First-principles data

Si dangling bond with two C back-bonds and one N back-bond near the nitridated SiO2/4H-SiC(11-20) interface, 0.6 Å into the 4H-SiC from interface 2, total charge 0, reaction: Si-H + H′2 → Si-H′ + HH′ / hybrid DFT (HSE06) (remark: one path at one site in one model; this method missed its lab check) / initial-state energy relative to the isolated neutral passivated site and gas-phase H2: 0.73 eV / energy of the transition state with respect to a lone neutral passivated site and a free H2 molecule: 2.83 eV / final-state energy minus the summed energies of the separate neutral passivated site and gas-phase H2 molecule: 0.19 eV
monoclinic HfO2 (P21/c), interstitial Ru, charge +1, spin 1/2, about Ci symmetry / PBEsol on HSE06 geometries / total spin population on the Hf atoms: 0.00 electrons / total spin population on the O atoms: 0.20 electrons / total spin population on the Ru atoms: 0.80 electrons
a-In–Ga–Zn–O with cation ratio In:Ga:Zn = 2:1:2, In atom (neighbours O at 2.02, 2.10, 2.20, 2.37 and 2.42 Å; nearest metal Zn at 3.15 Å; 2.07 Å from the defect) at an O vacancy (charge +2; the missing O was bonded to 2 In and 1 Zn; nearest metals In at 2.1 Å, In at 2.4 Å, Zn at 2.7 Å, Ga at 3.1 Å and Zn at 3.4 Å) / HSE06 on r2SCAN geometries (remark: such values missed their lab check, which had only other elements; a learned potential made the glass) / ¹¹⁵In NMR quadrupolar coupling parameter C_Q: -342 MHz / electric-field-gradient (EFG) asymmetry η: 0.65
CuAu-ordered GaAlAs2, point defect W_Ga, alloy with ordered site occupancies / DD-RSH-CAM / maximum stable charge state: 1 e / minimum stable charge state: -1 e
single Mg atom on a pristine 2D InSe sheet, one monolayer thick and freestanding, activated state for permeation through the membrane / r2SCAN+rVV10 / E_def of the sheet: 1.92 eV
H⁻ formation via the gas-phase ion-pair process LaH + e → H⁻ + La⁺ + e / B2GP-PLYP-D3(BJ)//ωB97X-D3(BJ) (remark: not checked against measurements; an atom's spin-orbit lowering may be too small) / thermochemical threshold at 0 K: 7.68 eV
clean Ru(0001) surface, tetrakis(tert-butoxo)hafnium adsorbed on a full inhibitor layer of acetic acid (bound by AcOH → C2H3O2* + ½ H2; 7.6 per nm²), simulation cell cross-section 1.57 nm² / rev-vdW-DF2//r2SCAN+rVV10 (remark: not checked against measurements) / ΔE_ads for the molecularly adsorbed state (negative = stable): -0.63 eV
bare amorphous InGaZnO4, C atom (bonded to 3 H and C; one of 2 alike) of intact adsorbed Ru(EtCp)2, coverage 0.86 per nm² / HSE06 ΔSCF on r2SCAN+rVV10 geometries (remark: not checked against measurements; one small patch, and a learned potential made the glass; a bond of the surface opens) / core-level C 1s binding-energy shift (relative to C bonded to 3 H and C in gaseous Ru(EtCp)2): 0.72 eV
a free-standing (101) film of 8 cation layers cut from polar orthorhombic (Pca21) ZrO2, polar axis c, with 1 HCl taken up on each face per 37 Å² cell, faces named by its polarization as cut / r2SCAN+rVV10 (remark: not checked against measurements; the film left that phase as it relaxed, and what it became depends on the search) / average bond distance in metal layer 7 counting from the positively polarised surface: 2.121 Å / average bond distance in metal layer 8 counting from the positively polarised surface: 2.123 Å
pair of neutral Mn and Re atoms in vacuum, most stable electronic state found / scalar-relativistic r2SCAN / ΔE from the lowest to the next-lowest electronic configuration found at R = 0.8 Å: 0.75 eV / ΔE from the lowest to the next-lowest electronic configuration found at R = 0.9 Å: 0.63 eV / ΔE from the lowest to the next-lowest electronic configuration found at R = 1 Å: 0.29 eV / ΔE from the lowest to the next-lowest electronic configuration found at R = 1.1 Å: 0.02 eV / ΔE from the lowest to the next-lowest electronic configuration found at R = 1.3 Å: 0.01 eV / ΔE from the lowest to the next-lowest electronic configuration found at R = 1.4 Å: 0.04 eV
H-terminated Si(110), neutral Ge atom on Si's site, periodic surface cell, 1.25 nm² / RPBE//r2SCAN+rVV10 (remark: r2SCAN+rVV10 missed its lab check) / E(top layer) − E(layer 6): 0.10 eV / E_seg (layer 6 → layer 2), negative if favorable: 0.00 eV / segregation energy from the sixth atomic layer to the third atomic layer, negative if favourable: 0.00 eV / fourth-layer segregation energy, referenced to the sixth layer, negative if favourable: 0.00 eV
initially bare RuAl(110), after adsorbing 8.0 Br per nm², removal of one surface atom as AlBr3(g), 1.00 nm² cell / r2SCAN+rVV10 (remark: not checked against measurements; an upper bound; r2SCAN+rVV10's magnetism here may be an artefact) / energy of removal at the most favourable site found, using surface ligands where any are needed: 4.75 eV
CH2NH* → CHNH* + H* on Co/Si-terminated CoSi2(110) / r2SCAN+rVV10//rev-vdW-DF2 (remark: the same calculation in rev-vdW-DF2 missed its lab check) / E_a from the adsorbed reactant: 0.59 eV / transition-state energy relative to the gas-phase reactant: -1.57 eV
Ca2MgPd2 (Immm, no. 71) / r2SCAN + SOC (remark: not checked against measurements) / ρ₀λ product along a (constant mean free path approximation): 12.7 ×10⁻¹⁶ Ω m² / product of bulk resistivity and electron mean free path for current along b, with constant mean free path: 13.7 ×10⁻¹⁶ Ω m² / (ρ₀λ)_c, constant mean free path: 17.3 ×10⁻¹⁶ Ω m² / orientation-averaged ρ₀λ figure of merit in the constant-mean-free-path approximation: 14.4 ×10⁻¹⁶ Ω m²
appearance of Cl⁺ from gaseous WO2Cl under electron impact (co-products: WO2 + 2 e⁻) / r2SCAN-D4//ωB97X-D3(BJ) (remark: not checked against measurements) / thermochemical threshold at 0 K: 18.00 eV
solid Ta(acac)(OMe)4, crystal type: molecular, space group: Pbca, formula units per cell: 8 / rev-vdW-DF2 / mass per unit volume: 2.153 g/cm³ / lattice constant along the shortest cell axis: 7.315 Å / intermediate unit cell dimension: 14.218 Å / greatest of the three unit-cell edge lengths: 23.978 Å
Al(111)/w-Al0.67Sc0.33N(0001)/Al(111) capacitor in short circuit, 8 cation planes thick, ordered alloy with zigzag chains of the rarer cation, fcc Al strained to fit the film, abrupt single-domain model, with 1 N removed and 1 O added for each outermost cation at its top interface, polarized toward the top interface / HSE06 band edges on the r2SCAN+rVV10 line-up (remark: this method missed its lab check; an electrode reconstructed; carriers spilled into the film in r2SCAN+rVV10, so barriers and fields reflect a pinned band edge, not the interface) / conduction-band offset from the electrode Fermi level (P away from the interface): 1.04 eV / electron Schottky barrier height with polarization pointing toward the interface: -0.14 eV / p-type Schottky barrier with polarisation pointing away from the interface: 2.88 eV / depth of the valence-band maximum below the electrode Fermi level (P toward the interface): 4.06 eV
bare NiAl(110), surface Al atom (bonded to 6 Ni and 4 Al, and to C of the adsorbate; level with the adsorbate-free surface's top heavy atom; one of 2 alike) beside reacted CF2 (split into CF (on Al and Ni) and F (on Al)), coverage 1.08 per nm² / r2SCAN+rVV10 (remark: other products may be lower) / smallest bond length d(Al–Ni): 2.44 Å / max. Al-Ni bond distance: 2.59 Å / minimum bond distance r_min(Al–Al): 2.85 Å / largest bonded Al–Al distance: 2.97 Å / surface–adsorbate Al–C bond length: 2.15 Å
amorphous In-Ga-Zn oxide (In:Ga:Zn = 2:2:1), O atom (bonded to 2 In and 2 Zn; 3.03 Å from the defect) at interstitial H (charge -1; as a hydroxyl; nearest metals In at 2.6 Å, In at 2.6 Å, In at 2.8 Å, Zn at 3.1 Å and In at 3.2 Å) / LAK on r2SCAN geometries (remark: such values missed their lab check; a learned potential made the glass; metals trap two of the electrons, and in HSE06 such forms are almost never as stable as charge +1; includes a lasting rearrangement of the glass) / ¹⁷O quadrupole coupling C_Q (eQV_zz/h): 3.12 MHz
Ag_6 cluster on Si(100)-(2×1) with H on both dimer atoms, one apiece, most stable cluster geometry obtained, surface reaction not included / rev-vdW-DF2 (remark: the same calculation in r2SCAN+rVV10 missed its lab check; rests on an intact structure that is metastable against reacting with the surface) / cluster binding energy per atom vs. separated adatoms on the surface (positive = bound): 0.67 eV / reaction energy for cluster(N) → cluster(N−1) + isolated adatom, all adsorbed: 1.00 eV / E_form per atom (vs. bulk metal): 1.10 eV / E_b/n relative to isolated gas-phase atoms (positive = bound): 1.66 eV / energy required to break up into separate 4- and 2-atom clusters on the surface: 0.90 eV / energy required to break up into separate 3- and 3-atom clusters on the surface: 1.48 eV
wurtzite ZnO with Be on 25% of the cation sites, (0001) film at -2% biaxial strain, one quasi-random Zn36Be12O48 cell, single domain / r2SCAN+rVV10 (remark: not checked against measurements; linear only in small strains) / piezoelectric stress coefficient e33: 0.60 C/m2 / piezoelectric stress coefficient e31: -0.81 C/m2 / piezoelectric stress coefficient e15: -0.56 C/m2 / e31,f: -1.08 C/m2
Rh(111) with adsorbed CH3NH2 / rev-vdW-DF2 (remark: this method missed its lab check on binding energies) / adsorption free energy in the harmonic approximation at 200 °C and 10 Pa: -0.09 eV / adsorption free energy in the harmonic approximation at 300 °C and 10 Pa: 0.15 eV / adsorption free energy in the harmonic approximation at 400 °C and 10 Pa: 0.40 eV
SiO2 (silicon dioxide) (P3_121, no. 152), low-quartz structure, shear plane (10-11), shear direction [-12-10], all other stresses zero / DFT (r2SCAN) (remark: the indices depend on the axes' setting, which may be turned 180° about c from the usual one) / length of the most stretched Si–O bond at 0% shear strain: 1.617 Å / length of the most stretched Si–O bond at 1.4% shear strain: 1.618 Å / length of the most stretched Si–O bond at 3.5% shear strain: 1.620 Å / length of the most stretched Si–O bond at 7% shear strain: 1.624 Å / length of the most stretched Si–O bond at 10.5% shear strain: 1.630 Å / length of the most stretched Si–O bond at 14% shear strain: 1.636 Å
reaction MnH(CO)5⁺(g) → MnH(CO)4⁺(g) + CO(g) / ωB97M-V//ωB97X-D3(BJ) (remark: not checked against measurements; far from the other functionals; the double hybrid and the other functionals disagree; a ground state's spin is unsure) / fragmentation energy at 0 K: 1.22 eV
polar orthorhombic (Pca21) Hf0.5Zr0.5O2 with Ge on 6.25% of the cation sites, (001) film at +1% biaxial strain, one quasi-random Hf15Zr15Ge2O64 cell, uniform polarization reversal with oxygen crossing the cation planes, through Pbcm / DFT (PBEsol) (remark: not checked against measurements) / ferroelectric switching barrier: 175.6 meV per formula unit / energy of the switched state relative to the initial state, with the dopant sites unchanged: -0.2 meV per formula unit / ½ΔP on switching, c-axis component: 77.9 μC/cm2
pair of neutral As and La atoms in vacuum, lowest state identified, atoms colliding head-on, vs. initial relative kinetic energy / scalar-relativistic MP2 (remark: not checked against measurements) / minimum interatomic separation R_min in a collision at 1000 eV: 0.677 Å / minimum interatomic separation R_min in a collision at 3000 eV: 0.4766 Å
clean Mo(110) surface, O atom (in C5MoO5; bonded to C, and to 3 Mo of the surface) of the adsorbed product of the step Mo(CO)6 → Mo(CO)5* + CO*, 0.89 nm⁻² coverage / r2SCAN ΔSCF on r2SCAN+rVV10 geometries (remark: its lab check passed, but had no case like this; the product may have lower forms) / oxygen 1s electron binding energy below the Fermi level after calibration against a single experimental peak: 531.76 eV
a-WO3 surface (4.1 OH nm⁻²) representing the native oxide of tungsten, reaction [C4H12NSi]H* + HfCl4 → [C4H12NSi]HfCl3* + HCl at a full inhibitor layer of bis(dimethylamino)dimethylsilane (bound by SiMe2(NMe2)2 + 2 H* → SiC4H13N* + C2H7N; 2.0 per nm²), simulation cell cross-section 1.46 nm² / ωB97M-V//r2SCAN+rVV10 (remark: not checked against measurements; from a constrained structure, not a true saddle; one patch of a glass that a learned potential made; other bonds change too; the products lie above the transition state; the reference layer relaxed to a lower form) / ΔE‡ relative to the separated reactants: -0.11 eV
beta-gallia (C2/m, no. 12), N_O–F_O pair, charge 0, on the O site with 3 Ga at 1.84 to 1.94 Å and the O site with 4 Ga at 1.87 to 2.07 Å, atom: F with 3 Ga at 1.88 to 2.25 Å, part of the defect / HSE06 ΔSCF on r2SCAN geometries (remark: such values missed their lab check, which had only other elements) / F 1s XPS chemical shift vs. F on the O site (q = +1): -0.72 eV
AlAs (aluminum arsenide), point defect Ni_i, charge state 0, 1×10²⁰ defects per cm³ / r2SCAN + T-matrix and Boltzmann transport (remark: this method missed its lab check) / lattice thermal conductivity suppression (1 − κ_L/κ_L,0) at 300 K: 63 % / increase in inverse thermal conductivity at 300 K: 17 m K/kW
4H-silicon carbide (P6_3mc, no. 186), point defect W_Si, 4H polytype, charge 0, spin 1, on the quasi-cubic site of Si, about C3v symmetry, nucleus: W with 4 C at 2.02 to 2.07 Å, part of the defect and with the most spin / PBEsol on HSE06 geometries (remark: transition-metal guests' couplings missed their lab check; the orbital term is left out, and may be large; the isotropic part lacks core polarization) / b(¹⁸³W) (hyperfine tensor with A∥ = a + 2b): 4.21 MHz
gas-phase reaction Hf(iPr)(OMe)3 → HfH(OMe)3 + propene / CCSD(T)//PBE0-D3(BJ) (remark: not checked against measurements) / reaction enthalpy ΔH_r at T = 298 K: 97.9 kJ mol⁻¹